Simulation summary

* Hf<sub>5</sub>Fe<sub>4</sub>Zn (P4/mmm, no. 123): r2SCAN meta-GGA Drude plasma energy ħΩ_p 3.38 eV, r.m.s. Fermi speed 3.92 ×10⁵ m/s, electrical resistivity times electron MFP 18.0 ×10⁻¹⁶ Ω m², lowest free-carrier plasma energy 1.84 eV, ħω_p (max) 3.93 eV, ρ × λ (best axis) 13.6 ×10⁻¹⁶ Ω m²
* K<sub>2</sub>PbCl<sub>4</sub>F<sub>2</sub> (C2/m, no. 12): r2SCAN+rVV10 volume per atom 24.2 Å^3/atom
* Mg<sub>2</sub>Sn<sub>3</sub>O<sub>8</sub> (C2/m, no. 12): r2SCAN meta-GGA dE_g/dP 38.1 meV/GPa, theoretical derivative of the band gap with respect to ln V -4.69 eV, theoretical volume deformation potential of the minimum direct band gap -4.45 eV, bulk modulus 123 GPa
* Y<sub>6</sub>NbO<sub>12</sub> (R-3, no. 148): r2SCAN shifted to the HSE06 gap refractive index extrapolated to infinite wavelength 2.20, high-frequency dielectric constant ε<sub>∞</sub> 4.86, index of refraction n for 589 nm light 2.78, birefringence in the long-wavelength limit 0.447, optical anisotropy Δn (589 nm) 1.915, energy at which direct absorption first reaches 1 per micrometre 1.75 eV
* TaNb6Mo3 (P21/m): r2SCAN meta-GGA Drude plasma energy ħΩ_p 5.49 eV, r.m.s. Fermi speed 4.59 ×10⁵ m/s, electrical resistivity times electron MFP 8.33 ×10⁻¹⁶ Ω m², lowest free-carrier plasma energy 5.45 eV, ħω_p (max) 5.56 eV, ρ × λ (best axis) 8.05 ×10⁻¹⁶ Ω m²
* CrNiIr<sub>2</sub> (P4/mmm, no. 123): r2SCAN meta-GGA volume per atom 12.9 Å^3/atom
* TcAlSi (P4/nmm, no. 129): r2SCAN meta-GGA shortest Tc–Si distance 2.52 Å, shortest Al–Si distance 2.62 Å
* Y3CuAg2 (P4/mmm): r2SCAN meta-GGA second-order elastic constant C<sub>11</sub> 112 GPa, second-order elastic constant C<sub>12</sub> 51.6 GPa, second-order elastic constant C<sub>13</sub> 55.2 GPa, second-order elastic constant C<sub>33</sub> 110 GPa, second-order elastic constant C<sub>44</sub> 35.1 GPa, second-order elastic constant C<sub>66</sub> 33.8 GPa
* SrPtUO<sub>6</sub> (P-31c, no. 163): r2SCAN meta-GGA hull distance 69 meV atom⁻¹, cohesive energy (E<sub>coh</sub>) 5.77 eV/atom, density ρ 7.49 g/cc, formation energy with SOC -2.479 eV/atom
* HfGeF<sub>6</sub> (Fm-3m, no. 225): HSE06 hybrid DFT theoretical energy band gap 6.22 eV
* LiTlZrCl6 (P-31c): r2SCAN+rVV10 electron density-of-states effective mass 3.7 m0, effective conduction band density of states (300 K) 1.8e+20 per cm³, energy of the next conduction band above the lowest one 0.05 eV, m<sub>h</sub> 0.84 m0, valence-band density-of-states effective mass 0.82 m0, effective density of states in the valence band at 300 K 1.8e+19 per cm³
* Pd<sub>2</sub>CuZn<sub>5</sub> (I4/mmm, no. 139): r2SCAN meta-GGA shortest Cu–Zn distance 2.59 Å, shortest Zn–Zn bond length 2.59 Å, shortest Pd–Zn distance 2.62 Å